Calculated properties

Ba5Nb4O15 (P-3m1), In substituting for Nb (3-fold site), 1 in 4 by r²SCAN => cell spin magnetic moment 2 μB, maximum local spin moment 0.645 μB
W₂Mo₃S₆Se₄ (Cm), neutral vacancy on the tungsten sublattice (V_W) (next to 3 S and 3 Se), 30 atoms per supercell by TASK (remark: doubtful: the moment doesn't fit the electron count, so bands are partly filled on this k-mesh) => cell spin magnetic moment 0.667 μB, maximum local spin moment 0.261 μB